Calculated properties

| compound | space group | method | CuCl–CuBr mixing energy (P63mc endmembers as reference) [meV/atom] |
|---|---|---|---|
| ordered CuBr₀.₅Cl₀.₅ | Cm, monoclinic | GGA-PBE | 3.000 |